Crystal, Case, Method, Remark, log10 of the forward rate constant in s⁻¹ at 200 °C, log10 of the forward rate constant in s⁻¹ at 300 °C, log10 of the forward rate constant in s⁻¹ at 400 °C, "log10 of the reactive sticking probability at 300 °C, assuming no blocking by the layer"
decomposition of AlCl3* to AlCl2* + Cl* over Al/Ni-terminated NiAl(110) in the presence of coadsorbed PF3 (3.2 nm⁻²), supercell area of 0.94 nm², harmonic transition-state theory on rev-vdW-DF2, "this method missed its lab check on clean surfaces' barriers; may be too fast, as any rise to the separated fragments isn't counted", 10.1, 10.6, 11.0, 0.0